Computed values

We ran r2SCAN on HSE06 geometries on Ga replacing Hf adjacent to Si replacing Hf in ordered Hf₀.₅Zr₀.₅O₂ (Pc, no. 7) (polar orthorhombic phase, alternating Hf/Zr (001) layers, charge state 0, S = 1/2, approximately C1 symmetry) (remark: a lower, rearranged state exists) and found that its total spin population on the Ga atoms is 0.00 electrons, its total spin population on the Hf atoms is 0.00 electrons, its total spin population on the O atoms is 1.02 electrons, its total spin population on the Si atoms is -0.01 electrons and its total spin population on the Zr atoms is -0.01 electrons.
We ran DFT-r2SCAN on Ti replacing Hf in hafnium orthosilicate (HfSiO₄) (I4₁/amd, no. 141) (total magnetic moment 0 μB for q = 0 and 1 μB for q = -1) (remark: such barriers missed their lab check, and real ones can be far lower) and found that its classical barrier for electron capture at charge state 0 (configuration-coordinate diagram) is 0.86 eV, its Marcus barrier for conduction-band electron capture by the 0 charge state is 0.86 eV, its classical hole capture barrier at charge -1 from the configuration coordinate diagram is 2.10 eV and its Marcus hole-capture barrier, q = -1 is 1.85 eV.
We ran rev-vdW-DF2 on the reaction Ru(C6H6)(chd)* → Ru(cyclo[CH2CHCHCHCHCH])(C6H6)* + H* on Al/Ru-terminated RuAl(110) (chd: 1,3-cyclohexadiene) (remark: this method missed its lab check; the barrier may be too low, as DFT didn't follow the whole path) and found that its barrier height from the adsorbed reactant to the transition state is 0.62 eV and its transition-state energy relative to the gas-phase reactant is -0.50 eV.
We ran ωB97M-V/SMD//B3LYP-D4 with 12 explicit outer waters on the reaction of [Ru(C₂H₃N₃)(H₂O)₅]²⁺ with C₂H₃N₃ in water to give [Ru(C₂H₃N₃)₂(H₂O)₄]²⁺ and H₂O (ligand, in any protonation state: 1,2,4-triazole) (remark: this method missed its lab check; the method's mean absolute error on like measurements is 2.5 log units) and found that its common logarithm of the equilibrium binding constant at 25 °C is 8.4 and its standard molar Gibbs energy of reaction at 25 °C is -47.7 kJ/mol.
When F on N's site at the coherent twin boundary through the cations on (111) in ZrN (Fm-3m) is calculated with RPBE on r2SCAN geometries (remark: not checked against measurements; the reference site may not be converged), the E_seg at the site nearest the fault plane, negative for binding is 0.069 eV and the E_seg at the most stable site near the fault, negative for binding is 0.015 eV.
We ran DFT-r2SCAN on an excess Y atom dissolved in P-doped SiO2 glass with P:Si of 1:8 (net charge +3, Fermi energy at midgap, cell average over ground-state sites) (remark: not checked against measurements; the glass is a bond-switching model) and found that its E_sol (ref. bulk Y) is -0.59 eV and its solution energy relative to a free yttrium atom is -4.70 eV.
We ran DFT-PBEsol on a Cu interstitial defect in rock-salt magnesia (q = +2, 1 unpaired spin) (remark: its small supercell probably lowers the symmetry) and found that its d(Cu–O) for the 2 closest O atoms is 1.81 angstrom, its Cu–O distance (3rd to 4th nearest O atoms) is 1.99 angstrom, its d(Cu–Mg) for the 2 closest Mg atoms is 2.17 angstrom and its Cu–Mg distance (3rd to 4th nearest Mg atoms) is 2.30 angstrom.
We ran optB88-vdW//rev-vdW-DF2 on Al(N(CH₃)₂)3Cl* decomposition to Al(N(CH₃)₂)3* + Cl* on the Al termination of NiAl(100) (remark: this method puts whole depositions too far uphill) and found that its reaction energy relative to isolated adsorbed species, without coadsorbate interactions is -0.19 eV.
When an adsorbed Ni monomer on compressively strained Au(111) (3%, biaxial) is calculated with transition-state theory on RPBE (remark: not checked against measurements; the adatom is metastable, as it's lower once it enters or rearranges the surface; the prefactor is assumed, and may be tenfold off; only a scale, as the barrier is under 3 kT), the hop frequency per pathway in the easiest direction at 25 °C is 1e+12 s⁻¹, the hop frequency per pathway in the easiest direction at 100 °C is 1.8e+12 s⁻¹, the hop frequency per pathway in the easiest direction at 250 °C is 3.8e+12 s⁻¹ and the hop frequency per pathway in the easiest direction at 400 °C is 6.2e+12 s⁻¹.
We ran PBEsol ΔSCF on r2SCAN+rVV10 geometries on an N atom (in C4H12N2Si; bonded to 2 C and Si; accepting an H bond from N; one of 2 alike) of the adsorbed product of the step N-SiH(NMe2)2* + H → N-Si(NMe2)2* + H2 (earlier: SiH(NMe2)3 binds at N-H and loses NMe2 as HNMe2) on β-Si₃N₄(0001) termination carrying 6.0 NH₂ + 6.0 NH per nm² (surface concentration Γ = 0.67 nm⁻²) (remark: its lab check passed, but had no case like this; the product may have lower forms) and found that its N 1s core-level binding energy (CLBE, from the surface's pre-adsorption vacuum level, aligned to one measured peak) is 402.81 eV and its EB(N 1s) − EB(substrate N 1s) is 2.26 eV.
We ran r2SCAN on r2SCAN+rVV10 geometries on a Si atom (in H5Si2; bonded to 2 H and Si, and to O of the surface) of reacted Si2H6 (split into H5Si2 (on Hf and O) and H (on Hf)) on bare monoclinic HfO2(001) (coverage 0.95 per nm²) (remark: the surface is metastable, as it has a lower form; other products may be lower) and found that its atoms-in-molecules (AIM) charge on Si in the ground state is 1.76 e, its atoms-in-molecules (AIM) charge on Si with the core vacancy present and its charge counted is 1.32 e and its change in adsorbate Bader electron population from the ground state to the core-hole state (overestimates electron transfer) is 0.32.
When Y replacing Al in ordered AlSb₀.₇₅As₀.₂₅ (P4̄3m, no. 215) (ordered alloy, under the most favorable growth conditions for the defect, Δμ_Y = -2.46 eV and Δμ_Al = 0 eV relative to the elemental phases) is calculated with r2SCAN+rVV10 with HSE06 band edges (remark: not checked against measurements), the defect formation energy ΔHD,q (q = 0, EF = EV) is 2.08 eV and the E_form (EF at midgap) is 2.08 eV.
We ran DD-r2SCAN on F replacing O in cubic scandium(III) oxide (total magnetic moment 0 μB for q = +1 and 1 μB for q = 0) and found that its mass-weighted atomic displacement between the relaxed +1 and 0 charge states is 2.25 amu^½ Å and its maximum displacement of any atom between the q = +1 and q = 0 geometries is 0.21 angstrom.
When the reaction Ta-O + HBr → Ta-Br + H-O of one molecule with one Ta-O bond in Ta₂O₅ (amorphous) (scission of a representative 1.9 Å bond, with 6 O around the attacked tantalum and 3 Ta around the leaving oxygen, whose other bonds lie 125° and 140° from it) is calculated with r2SCAN+rVV10 (remark: a learned potential made the glass; other bonds change too; the molecule splits at another bond first; the attacked bond doesn't fully break), the ZPE(products) − ZPE(free reactant molecule) − ZPE(empty glass) is 0.18 eV.
When an O atom (bonded to 1 In and 2 Ga; 2.88 Å from the defect) at an O vacancy (charge +2; the missing O was bonded to 3 Ga; nearest metals Ga at 1.9 Å, Ga at 2.1 Å, Ga at 2.4 Å, Ga at 3.3 Å and Ga at 3.3 Å) in a-InGaZnO (In:Ga:Zn = 1:3:2) is calculated with HSE06 on r2SCAN geometries (remark: such values missed their lab check; a learned potential made the glass; includes a lasting rearrangement of the glass), the electric quadrupole coupling constant C_Q of the O-17 nucleus is 4.90 MHz.
We ran r2SCAN+rVV10 on Pca2₁ HfO₂ with Ca on 6.25% and W on 6.25% of the cation sites (zero pressure, one Hf₂₈Ca₂W₂O₆₄ SQS) and found that its Ca effective coordination number is 6.7, its mean interatomic distance from Ca to its bonded neighbors is 2.290 angstrom, its Hf effective coordination number is 6.7, its mean interatomic distance from Hf to its bonded neighbors is 2.128 angstrom, its W effective coordination number is 6.3 and its mean interatomic distance from W to its bonded neighbors is 1.971 angstrom.
We ran HSE06 on r2SCAN geometries on an In atom (bonded to 4 O; 3.47 Å from the defect) at interstitial H (charge -1; as a hydroxyl; nearest metals In at 2.5 Å, In at 2.6 Å, In at 2.8 Å, In at 2.9 Å and In at 3.0 Å) in amorphous In2O3 (remark: such values missed their lab check, which had only other elements; a learned potential made the glass; it may ionize in a larger cell; metals trap two of the electrons, and in HSE06 such forms are almost never as stable as charge +1; includes a lasting rearrangement of the glass) and found that its ¹¹⁵In quadrupolar coupling constant C_Q is -281 MHz.
When Pt segregated at the Σ9 (221)[11̄0] symmetric tilt grain boundary in bcc Mo (solute on the Mo site 0.8 Å away from the interface plane, boundary area of 0.89 nm² per solute atom) is calculated with DFT-r2SCAN (remark: this method missed its lab check), the segregation energy ΔE_seg from a bulk Mo substitutional site (negative if bound) is -1.74 eV.
We ran LAK on r2SCAN geometries on a Ga atom (bonded to 5 O at 1.86 to 2.02 Å) in amorphous In-Ga-O with In:Ga = 1:2 (pristine structure from quench run 3) (remark: such values missed their lab check; a learned potential made the glass) and found that its gallium-71 quadrupolar coupling C_Q is 26.5 MHz.
We ran r2SCAN+rVV10 with HSE06 band edges on Pb replacing Mg in ordered Mg₀.₇₅Cd₀.₂₅Te (P4̄3m, no. 215) (alloy with an ordered atomic arrangement) and found that its E_ZPL (electron capture, initial charge +1) is 1.87 eV, its lattice relaxation energy for electron capture by the +1 charge state is 0.27 eV, its average phonon energy for electron capture in charge state +1 is 21 meV, its lower bound on the Huang–Rhys factor S for electron capture in charge state +1 is 13.1, its classical ΔEb for nonradiative electron capture at charge +1 is 2.37 eV and its 300 K emission peak width (FWHM) for capture of a CBM electron by the +1 charge state is 0.29 eV.
When the cleavage of the Zr–O bond by aqueous OH⁻ in the Zr(OH)₃-OZr(OH)₃ cluster model of ZrO₂ (hydrolysis in 1 M etchant with 2 extra explicit solvent waters) is calculated with r2SCAN-D4/SMD//B3LYP-D4 (remark: this method missed its lab check; the change with temperature is unreliable; the metal has fewer neighbors than in many solids, so may react far more easily than its film; the metal may hold too few waters; ωB97M-V's barriers on metals are below measured ones; forms with a further bridge, which can be much lower, were left out), the per-bond log10 TST rate (rate in s⁻¹) for 1 M etchant at T = 80 °C is 6.5.
We ran harmonic transition-state theory on optB88-vdW//rev-vdW-DF2 on the reaction TiCl4* → TiCl3* + Cl* on Al-terminated γ-TiAl(110) precovered with 6.6 C2H5 per nm² (cell cross-section 1.37 nm^2) (remark: the same calculation in rev-vdW-DF2 missed its lab check on clean surfaces' barriers; the saddle has no imaginary mode on a rigid slab; the surface itself rearranges; the layer rearranges into a higher form than its reference, and a lower one may exist; may include a further rebuilding of the surface; may be too fast, as any rise to the separated fragments isn't counted) and found that its log10 of the reactive uptake coefficient at 300 °C, excluding site blocking by the layer is -12.5.
When an isolated 0.92 nm thick (100) slab of trimolybdenum silicide (Mo₃Si) (Pm3̄n, no. 223) (7-atomic-layer slab, Mo/Si termination on both surfaces, T = 300 K, transport along the higher-conductivity in-plane <100> direction) is calculated with PBEsol + non-self-consistent spin-orbit coupling on rescaled r2SCAN geometries (remark: not checked against measurements), the ballistic conductance per unit width at E − EF = -0.2 eV is 6.84 G₀/nm, the ballistic conductance per unit width at E − EF = -0.1 eV is 7.97 G₀/nm, the ballistic conductance per unit width at E − EF = +0.1 eV is 8.51 G₀/nm and the ballistic conductance per unit width at E − EF = +0.2 eV is 8.28 G₀/nm.
We ran r2SCAN+rVV10//rev-vdW-DF2 on CCHCH₂CHCCHCHCO(a) → CHCHCCHCH₂CHC(a) + CO(a) on the platinum (111) surface (remark: not checked against measurements) and found that its reaction energy relative to isolated adsorbed species, without coadsorbate interactions is -0.74 eV.